DFT results

r2SCAN+rVV10 predicts that the band of the antisymmetric Zr-O stretch of O bonded to Hf and three Zr (mixed with the Zr-O stretch of O bonded to Hf and two Zr; one mode per cell) at the reacting site after the step HfCl3* → HfCl2* + Cl* (earlier: HfCl4 dissociates at its bond to Cl) on clean monoclinic ZrO2(-111) surface (slab model with a cell area of 1.3 nm²) (remark: not checked against measurements; the product may have lower forms; less sure, as it couples to atoms that were held) has an IR band intensity per simulation cell (electric field along the surface normal) of 0.5 km/mol.
rev-vdW-DF2 gives the band of the O-H stretch of weakly hydrogen-bonded OH bonded to Si (one mode per cell) at the reacting site after the step O-Ru(C5H5)(CO)2* + H2O → O-Ru(OH)(CO)2* + CpH (earlier: RuCpEt(CO)2 binds at O-H and loses Et as C2H6) on α-cristobalite SiO2(101) with 4.9 single silanols per nm² (1.6 nm² cell) (remark: not checked against measurements; the product may have lower forms) an IR band intensity per simulation cell (electric field along the surface normal) of 10 km/mol.
r2SCAN+rVV10 predicts that the band of the rock of NH2 bonded to Hf (one mode per cell) at the reacting site before the step N-HfCl(NH2)2* + NH3 → N-Hf(NH2)3* + HCl (earlier: HfCl4 binds at N-H and loses Cl as HCl, then NH3 replaces the grafted group's Cl with NH2, releasing HCl (twice)) on β-Si3N4(0001) functionalized with NH2 at 6.0/nm² and NH at 6.0/nm² (slab model with a cell area of 1.5 nm²) (remark: not checked against measurements; less sure, as it couples to atoms that were held) has an IR band intensity per simulation cell (electric field along the surface normal) of 4.1 km/mol.
rev-vdW-DF2 predicts that the band of the torsion of SH bonded to Ge (one mode per cell) at the reacting site after the step S-H* + Hf(NMe2)4 → S-Hf(NMe2)3* + HNMe2 on Ge(100)-(2×1), with one SH and one H on each dimer, and every SH on the same side of the row (1.3 nm² cell) (remark: not checked against measurements; the product may have lower forms) has an IR band intensity per simulation cell (electric field along the surface normal) of 0.0 km/mol.
DFT-PBEsol predicts that the band of the N-H stretch of hydrogen-bonded NH bonded to C and Si (one mode per cell) at the reacting site before the step O-SiH2(NHtBu)* + H2O → O-SiH2(OH)* + tBuNH2 (earlier: SiH2(NHtBu)2 binds at O-H and loses NHtBu as tBuNH2) on amorphous InGaZnO4 surface model (OH coverage = 6.9 nm⁻²) (slab model with a cell area of 1.2 nm²) (remark: not checked against measurements; one small patch, and a learned potential made the glass) has an IR band intensity per simulation cell (electric field along the surface normal) of 37 km/mol.
rev-vdW-DF2 gives the band of the scissor of CH2 bonded to two C (one mode per cell) at the reacting site after the step O-H* + Ru(EtCp)2 → O-Ru(EtCp)* + EtCpH on hydroxylated α-Al2O3(0001) slab bearing 15.3 bridging OH per square nanometer of surface (slab model with a cell area of 1.4 nm²) (remark: not checked against measurements; the product may have lower forms) an IR band intensity per simulation cell (electric field along the surface normal) of 0.0 km/mol.
rev-vdW-DF2 gives the band of the umbrella of CH3 bonded to C (2 modes per cell) at the reacting site after the step AlMe2(OiPr) → AlMe(OiPr)* + Me* on bare Mo(110) (1.1 nm² cell) (remark: not checked against measurements; the product may have lower forms) an IR band intensity per simulation cell (electric field along the surface normal) of 6.4 km/mol.
DFT-PBEsol predicts that the band of the twist of GeH2 bonded to two Ge (one mode per cell) at the reacting site after the step Ge2H6(g) → Ge2H5* + H* (at the two atoms of one dimer (bare Si and bare Ge)) on bare Si(001)-2×1 (slab model with a cell area of 2.4 nm²) (remark: not checked against measurements; the product may have lower forms) has an IR band intensity per simulation cell (electric field along the surface normal) of 0.6 km/mol.
rev-vdW-DF2 gives the band of the Hf-O stretch of OH bonded to two Hf (one mode per cell) at the reacting site after the step O-H* + MoOCl4 → O-MoOCl3* + HCl on hydroxylated monoclinic HfO2(-111), with 2.3 terminal OH and 2.3 bridging OH per nm² (1.3 nm² cell) (remark: not checked against measurements; other bonds also changed, which the equation doesn't show; the product may have lower forms; less sure, as it couples to atoms that were held) an IR band intensity per simulation cell (electric field along the surface normal) of 15 km/mol.
DFT-PBEsol gives the band of the antisymmetric N-H stretch of NH2 bonded to two Ir (2 modes per cell) at the reacting site after the step N2H4 → NH2* + NH2* (N2H4 dissociates at its N-N bond) on pristine Ir(111) slab (slab model with a cell area of 1.0 nm²) (remark: not checked against measurements; the product may have lower forms) an IR band intensity per simulation cell (electric field along the surface normal) of 0.0 km/mol.
rev-vdW-DF2 gives the band of the symmetric Rh-C stretch of C bonded to O and three Rh (mixed with the motion of the slab's own bonds; one mode per cell) at the reacting site after the step Ni(CO)4 → Ni(CO)3* + CO* on pristine Rh(111) slab (slab model with a cell area of 1.0 nm²) (remark: not checked against measurements; the product may have lower forms) an IR band intensity per simulation cell (electric field along the surface normal) of 0.0 km/mol.
r2SCAN+rVV10 predicts that the band of the rock of CH3 bonded to N (the 3rd highest in wavenumber of 3 such; one mode per cell) at the reacting site after the step SiMe3(NMe2) → SiMe3* + NMe2* on pristine Cu(111) slab (slab model with a cell area of 0.9 nm²) (remark: not checked against measurements; the product may have lower forms) has an IR band intensity per simulation cell (electric field along the surface normal) of 0.0 km/mol.
rev-vdW-DF2 gives the band of the C-H stretch of CH3 bonded to Ru and Si (the lower in wavenumber of 2 such; 2 modes per cell) at the reacting site after the step SiHMe3 → SiMe3* + H* on pristine Ru(0001) slab (slab model with a cell area of 1.0 nm²) (remark: not checked against measurements; the product may have lower forms) an IR band intensity per simulation cell (electric field along the surface normal) of 1.2 km/mol.